DFT results

With ωB97X-D3(BJ), we obtain for gaseous Co(acac)(C4H6)⁺ (quartet, cation of: (acetylacetonato)(butadiene)cobalt) (remark: a ground state's spin is unsure) a ∠O–Co–O of 99 deg.